When an excess Fe atom dissolved in fluorosilicate glass (SiOF) at 7% F (net charge 0, mean of per-cell minimum-energy sites) is calculated with DD-PBE0 on r2SCAN geometries (remark: not checked against measurements; the glass is a bond-switching model), the solution energy (against a free Fe atom) is -0.36 eV.
We ran PBEsol + dilute-defect thermodynamics on Al6Re (space group Cmcm) (0.2 at.% excess Al) (remark: the same calculation in r2SCAN missed its lab check on diffusion in compounds) and found that its effective activation energy at 300 °C of diffusion by the Al vacancy, formation plus migration (along a) is 2.19 eV and its effective activation energy at 300 °C of diffusion by the Al interstitial, formation plus migration (along a) is 1.75 eV.
When an O atom (of a hydroxyl; neighbours In at 2.19 Å (which has 6 O), In at 2.39 Å (6 O), In at 2.42 Å (6 O); H at 0.972 Å; 0.97 Å from the defect) at interstitial H (charge -1; as a hydroxyl; nearest metals In at 2.5 Å, In at 2.6 Å, In at 2.7 Å, In at 2.7 Å and In at 3.0 Å) in amorphous In-Ga-Zn oxide (In:Ga:Zn = 10:1:1) is calculated with LAK ΔSCF on r2SCAN geometries (remark: a learned potential made the glass; it may ionize in a larger cell; metals trap two of the electrons, and in HSE06 such forms are almost never as stable as charge +1; includes a lasting rearrangement of the glass; without the cell's charged background, about 0.2 eV higher per unit of positive charge), the core-level O 1s binding-energy shift (relative to its element's mean in the defect-free film) is 1.17 eV.
We ran r2SCAN ΔSCF on r2SCAN+rVV10 geometries on a Br atom (in Br3Ti; bonded to Ti, and to Si of the surface) of reacted TiBr4 (split into Br3Ti (on Ni and Si) and Br (on Si)) on clean (010) face of orthorhombic NiSi (Pnma, shortest axis b) (adsorbate coverage of 0.89 per nm²) (remark: its lab check passed, but had no case like this; the thin slab distorts; the surface is metastable, as it has a lower form; other products may be lower) and found that its core-level Br 3d5/2 binding energy (from the Fermi level, calibrated to one measured line) is 69.18 eV.
We ran optB88-vdW on rev-vdW-DF2 geometries on an ordered monolayer of the thiol C6HF5S (R-SH → RS* + ½ H2, R = pentafluorophenyl) on bare Ni(111) (3.85 molecules per nm², 2 per cell) (remark: not checked against measurements; uncertain by about 0.2 μB) and found that its change in the ferromagnetic slab's spin moment on coating is -0.4 μB per molecule.
When Er-doped antipolar orthorhombic Pbca HfO$_{2}$ with 6.25% Er on the cation sites and 1.56% charge-compensating O vacancies on the O sites (polar-phase (001) in-plane lattice, ε$_{∥}$ = -2%, this phase in its lowest-energy epitaxial orientation, single quasirandom Hf$_{30}$Er$_{2}$O$_{63}$ supercell) is calculated with r2SCAN+rVV10 (remark: not checked against measurements), the energy relative to the polar Pca21 film is -43.7 meV per formula unit.
We ran G0W0@ωB97X-D3(BJ)//ωB97X-D3(BJ) on gaseous HfCp2H (name: bis(cyclopentadienyl)hydridohafnium) (remark: not checked against measurements) and found that its binding energy of occupied level 1 (counted from the highest, with levels of like energy grouped) is 5.6 eV, its binding energy of occupied level 2 (counted from the highest, with levels of like energy grouped) is 9.0 eV, its binding energy of occupied level 3 (counted from the highest, with levels of like energy grouped) is 9.2 eV, its binding energy of occupied level 4 (counted from the highest, with levels of like energy grouped) is 9.3 eV, its binding energy of occupied level 5 (counted from the highest, with levels of like energy grouped) is 12.8 eV and its binding energy of occupied level 6 (counted from the highest, with levels of like energy grouped) is 13.2 eV.
We ran r2SCAN+rVV10 on polar orthorhombic (space group No. 29) HfO$_{2}$ co-substituted with Al (3.12% of cation sites) and Y (3.12% of cation sites) plus compensating O-site vacancies (1.56% of O sites) (fully relaxed at zero stress, one Hf$_{30}$AlYO$_{63}$ special quasirandom structure, uniform switching path that exchanges the polar and spacer layers) (remark: not checked against measurements) and found that its energy of the reversed state relative to the start, with the dopants left in place is 20.6 meV per formula unit and its spontaneous polarization (half the charge switched along c) is 47.6 μC/cm².
We ran r2SCAN+rVV10 on Be/Hf co-doped rocksalt AlN with 8.33% Be and 8.33% Hf on the cation sites (0 GPa, Al$_{40}$Be$_{4}$Hf$_{4}$N$_{48}$ quasirandom supercell, single configuration) and found that its volume per cation site is 17.10 Å³.
We ran PBEsol ΔSCF on r2SCAN+rVV10 geometries on a Si atom (in SiH2; bonded to 2 H, and to Cl and Si of the surface) of reacted SiH2 (turned into ClH2Si (with Cl from the slab, on Si)) on Si(100)-(2×1), with one Cl on each dimer atom (coverage 0.85 per nm²) (remark: its lab check passed, but had no case like this; other products may be lower) and found that its core-level Si 2p3/2 binding energy (from the vacuum level of the adsorbate-free surface, calibrated to one measured line) is 106.09 eV and its core-level Si 2p3/2 binding-energy shift (relative to the substrate's own line) is 1.08 eV.
When a surface Al atom (bonded to 3 O, and to F of the adsorbate; 1.7 Å below the adsorbate-free surface's top heavy atom) beside reacted HF (split into F (on Al) and H2O (with OH from the slab, with no bond to the surface)) on hydroxylated (0001)-oriented α-Al$_{2}$O$_{3}$ slab with 5.1 singly coordinated and 5.1 bridging OH groups per nm² (adsorbate coverage of 0.73 per nm²) is calculated with r2SCAN ΔSCF on r2SCAN+rVV10 geometries (remark: its lab check passed, but had no case like this; other products may be lower), the core-level Al 2p3/2 binding-energy shift (relative to the substrate's own line) is 0.16 eV, the initial-state part of the Al 2p3/2 shift (relative to the substrate's own line) is -0.40 eV and the final-state (screening) part of the Al 2p3/2 shift (relative to the substrate's own line) is 0.56 eV.
When the reaction Hf(OH)3* + F* + H2O(g) → Hf(OH)4* + HF(g) at a top Hf atom (originally bonded to 6 F; already out on the surface, 6.3 Å from its lattice site) on fluorinated ($\bar{1}$11)-oriented slab of monoclinic HfO$_{2}$ with 18.3 × 10¹⁴ fluorine atoms per cm² (after surface restructuring, in a cell of 1.31 nm²) is calculated with RPBE//r2SCAN+rVV10 (remark: not checked against measurements; a state is an ion pair, not a neutral adsorbed molecule; a state may be metastable; includes a rearrangement of the surface; the surface has many rebuilt forms, and lower ones may exist; the surface is metastable, as it has a lower form), the reaction energy of the ligand's uptake is 0.32 eV.
We ran HSE06 on r2SCAN geometries on an In atom (neighbours O at 2.13, 2.17, 2.25 and 2.34 Å; nearest metal Ga at 3.32 Å; 3.38 Å from the defect) with the most spin in its sphere at an O vacancy holding one H (charge 0; as H on metal; the missing O was bonded to 1 In and 2 Ga; nearest metals In at 2.1 Å, Ga at 2.1 Å, Ga at 2.2 Å, Ga at 3.1 Å and In at 3.4 Å) in a-InGaO (In:Ga = 1:1) (remark: a learned potential made the glass; this form is never the stable one in HSE06) and found that its net s spin on the atom (in its PAW sphere) is 0.218 electrons, its net p spin on the atom (in its PAW sphere) is 0.083 electrons and its net d spin on the atom (in its PAW sphere) is 0.003 electrons.
When an excess nitrogen atom in a-Ti$_{37}$Al$_{27}$C$_{36}$ (in one cell, at the most stable site, with nearby atoms Al 2.06, Ti 2.06, Ti 2.09, Ti 2.09, Ti 2.10, Ti 2.14 Å away) is calculated with r2SCAN (remark: a most stable site has a host atom moved to another place, and a lower one may have been missed; a learned potential made the glass), the Bader charge of N is -1.95 e, the rough partial volume of N is 4.5 Å³ and the largest displacement of a host atom (one of C) is 2.96 Å.
We ran TASK on In_i point defect near the interface of a-Al$_{2}$O$_{3}$ on a-InGaZn$_{4}$O$_{7}$ (4.6 Å into the amorphous Al2O3 from interface 1, bonded to 5 O at charge +3, bonded to 1 Al + 3 O at charge +1) (remark: one site in one model; includes a wider rearrangement of the stack; not converged with the cell's size; the same calculation in HSE06 missed its lab check) and found that its transition level above valence band of amorphous InGaZn4O7 (+3/+1) is 1.88 eV.
We ran transition-state theory with Eckart tunneling on PW6B95-D3(BJ)//ωB97X-D3(BJ) on the gas-phase protolysis TaH3Cp2 + HCOOH → TaH3(HCOO)Cp + CpH (remark: the same calculation in ωB97M-V missed its lab check on rates; part of the path wasn't followed, so the barrier may be higher) and found that its log10 of the rate constant in cm³ molecule⁻¹ s⁻¹ (100 °C, high-pressure limit) is -35.7, its log10 of the rate constant in cm³ molecule⁻¹ s⁻¹ (200 °C, high-pressure limit) is -31.1, its log10 of the rate constant in cm³ molecule⁻¹ s⁻¹ (300 °C, high-pressure limit) is -28.1 and its log10 of the rate constant in cm³ molecule⁻¹ s⁻¹ (400 °C, high-pressure limit) is -25.9.
We ran transition-state theory on r2SCAN+rVV10 on the reaction CH3(g) + H* → CH4(g) (abstraction by a radical) at a surface Ge atom on Ge(001) surface with a 2×1 surface unit cell and H termination (2.56 nm² surface cell) (remark: this method missed its lab check on barriers) and found that its log10 of the rate of crossing the barrier in s⁻¹ (from the gas at 1 Torr, per free site, 300 °C) is 4.2, its log10 of the rate of crossing the barrier in s⁻¹ (from the gas at 1 Torr, per free site, 400 °C) is 4.3 and its log10 of the rate of crossing the barrier in s⁻¹ (from the gas at 1 Torr, per free site, 500 °C) is 4.3.
We ran PBEsol on HSE06 geometries on Be on C's site next to Sn on C's site in C (space group Fd-3m) (charge -1, spin 1/2, about C3v symmetry, nucleus: C with 4 C at 1.54 to 1.57 Å, 2.4 Å from the atom with the most spin, mean of 3 alike) and found that its isotropic ¹³C hyperfine coupling a is 19.7 MHz, its axial ¹³C hyperfine coupling b (A∥ = a + 2b) is 0.72 MHz and its net spin on the atom (in its Voronoi cell) is 0.010 electrons.
We ran HSE06 on r2SCAN geometries on Cu on Al's site at the Sb core of the 30° Shockley partial in AlSb (space group F-43m) (Burgers vector 1/6⟨112⟩, line along ⟨110⟩, glide plane (111), core structure: glide set, with its core atoms paired along the line, one defect per 17.5 Å of line) (remark: the same calculation in r2SCAN missed its lab check in Si) and found that its binding energy to the dislocation (positive if they attract, charge 0) is 0.90 eV.
We ran PBEsol ΔSCF on HSE06 geometries on a Si atom (bonded to 2 O at 1.59 to 1.60 Å and 2 N at 1.65 to 1.83 Å; 2.8 Å from the defect's centre; 3.9 Å into the amorphous Si2N2O from the interface) at an O vacancy (charge +2; 2.8 Å into the amorphous Si2N2O from the interface) in a stack of Si2N2O on Si(001) (remark: atoms' shifts narrowly missed their lab check; one small model of the interface; the frozen core made Si's shifts 12% too large in test molecules) and found that its core-level Si 2p binding-energy shift (relative to the same atom without the defect) is 0.93 eV, its initial-state part of the Si 2p shift (relative to the same atom without the defect) is 0.99 eV and its final-state (screening) part of the Si 2p shift (relative to the same atom without the defect) is -0.06 eV.
We ran r2SCAN+rVV10//rev-vdW-DF2 on cleavage of SiH$_{2}$I$_{2}$* into SiH$_{2}$I* + I* on a TaSi$_{2}$(10$\bar{1}$2) slab terminated by Si and pre-covered by 3.9 N(CH$_{3}$)$_{2}$ per nm² (surface cell area 1.53 nm²) (remark: the same calculation in rev-vdW-DF2 missed its lab check on clean surfaces' barriers; the surface itself rearranges; the layer rearranges into a higher form than its reference, and a lower one may exist; an adsorbed state may be short-lived; only an estimate, as no saddle converged) and found that its reverse activation barrier from the separately adsorbed products is 1.64 eV.
We ran PBEsol ΔSCF on r2SCAN geometries on an O atom (bonded to 3 Al at 1.82 to 1.88 Å; 2.8 Å from the defect's centre; 3.3 Å into the amorphous Al2O3 from the electrode's outer plane) at interstitial O (1.3 Å outside the electrode's outer plane) in a stack of a-Al$_{2}$O$_{3}$ between two W(110) contacts (6.2 extra O/nm²) (remark: atoms' shifts narrowly missed their lab check; one small model of the interface; the stack has a lower, rebuilt form) and found that its core-level O 1s binding-energy shift (relative to the same atom without the defect) is -0.17 eV, its initial-state part of the O 1s shift (relative to the same atom without the defect) is -0.27 eV and its final-state (screening) part of the O 1s shift (relative to the same atom without the defect) is 0.10 eV.
We ran HSE06 on Bi substituting for As (BiAs) in cubic AlIn$_{3}$As$_{4}$ (space group P$\bar{4}$3m) (ordered alloy, chemical potentials referenced to the elemental phases) (remark: not checked against measurements) and found that its formation energy with Fermi level in mid gap is 1.14 eV, its most stable charge with Fermi level in mid gap is 0.00 e and its formation energy with Fermi level at valence band top (charge 0) is 1.14 eV.
When the B-F pair (BSi–FO) in zircon-type HfSiO$_{4}$ (charge -1, spin 1/2, about Cs symmetry, nucleus: O with 1 Si at 1.65 Å and 2 Hf at 2.10 to 2.11 Å, 2.66 Å from the atom with the most spin) is calculated with HSE06 (remark: this charge is never the stable one), the principal ¹⁷O hyperfine value (smallest in size) is -57.4 MHz, the principal ¹⁷O hyperfine value (middle in size) is -57.7 MHz, the principal ¹⁷O hyperfine value (largest in size) is -79.1 MHz and the core-polarization part of the isotropic ¹⁷O hyperfine coupling is 4.50 MHz.
We ran HISS on a-In-Ga-Mg-O (In:Ga:Mg = 1:1:1) containing an H_i defect (N = 154 atoms, sample 6) (remark: a learned potential made the glass; not checked against measurements) and found that its transition level below conduction band (+1/-1, between each charge's most stable site, counting only the hydride at -1) is -0.07 eV and its transition level below conduction band (+1/-1, between each charge's most stable site) is 0.43 eV.
We ran r2SCAN+rVV10 on a 4-atom Mg cluster on Cu(100) (lowest flat-lying form) and found that its shortest Mg-Mg distance within the cluster is 3.37 Å, its shortest distance to a surface Cu atom is 2.58 Å, its net Bader charge on the cluster is 4.18 e, its net Hirshfeld spin moment on the cluster is 0.0 μB and its adhesion energy against the free cluster frozen in this shape (positive if bound) is 7.95 eV.
We ran DD-PBE0 on HSE06 geometries on W on Al's site in wurtzite AlN (space group P63mc) (charge +2, spin 1/2, about Cs symmetry, nucleus: Al with 4 N at 1.86 to 1.94 Å, 3.08 Å from the atom with the most spin) and found that its quadrupole coupling eQVzz/h of ²⁷Al is 8.57 MHz and its net spin on the atom (in its Voronoi cell) is 0.011 electrons.
When an N atom (in C8H21N2Si; bonded to 2 C and Si) of reacted SiH2(NEt2)2 (split into C8H21N2Si (on W) and H (on W)) on clean W(110) (adsorbate coverage of 0.67 per nm²) is calculated with RPBE ΔSCF on r2SCAN+rVV10 geometries (remark: its lab check passed, but had no case like this; other products may be lower), the core-level N 1s binding energy (from the Fermi level, calibrated to one measured line) is 398.39 eV.
When an O atom (bonded to 1 Ga and 2 Zn; to 2 Ga and 2 Zn without the defect; 2.13 Å from the defect) at an O vacancy (charge 0; the missing O was bonded to 2 Ga and 2 Zn; nearest metals Zn at 2.1 Å, Ga at 2.2 Å, Ga at 2.2 Å, Zn at 2.3 Å and Ga at 3.5 Å) in a-GaZnO (Ga:Zn = 2:1) is calculated with LAK on r2SCAN geometries (remark: such values missed their lab check; a learned potential made the glass; the sign means little, as η is near 1), the quadrupole coupling C_Q of ¹⁷O is 4.45 MHz.
We ran RPBE//rev-vdW-DF2 on the reaction Ti(N(CH3)2)3(Cp)* → Ti(cyclo[CCHCHCHCH])(N(CH3)2)3* + H* on Si-terminated C54-TiSi2(111) precovered with 8.8 Si per nm² (surface cell area 1.82 nm²) (remark: the search may have missed a lower arrangement of the layer; the barrier may be too low, as DFT didn't follow the whole path; the clean surface was searched harder than the layer) and found that its energy of the transition state less that on the clean surface, both relative to the gas is -0.03 eV.
We ran r2SCAN+rVV10 on wurtzite-structure AlN containing 16.7 at.% magnesium and 16.7 at.% hafnium relative to total cations ((0001) epitaxial film, -3% biaxial strain, alloy modeled by one Al$_{32}$Mg$_{8}$Hf$_{8}$N$_{48}$ SQS, polarization reversal of 48 formula units along the lowest path found without constraints) and found that its volume per cation site (at the transition state) is 22.24 Å³, its c/a ratio (at the transition state) is 1.661 and its calculated band gap (at the transition state) is 2.57 eV.
We ran HSE06 on the Be-Mg pair (BeIn–MgIn) in InP (minimum-energy configuration at every charge state) (remark: the pair may not be bound) and found that its transition level above the valence band top at a hydrostatic volume change of -1.5% (0/-2) is 0.240 eV, its transition level above the valence band top at a hydrostatic volume change of +1.5% (0/-2) is 0.349 eV, its transition level above the valence band top at -2% biaxial strain in the (001) plane in the most favourable orientation (0/-2) is 0.226 eV, its transition level above the valence band top at +2% biaxial strain in the (001) plane in the most favourable orientation (0/-2) is 0.263 eV, its transition level above the valence band top at -1% strain under uniaxial stress along [110] in the most favourable orientation (0/-2) is 0.252 eV and its transition level above the valence band top at +1% strain under uniaxial stress along [110] in the most favourable orientation (0/-2) is 0.287 eV.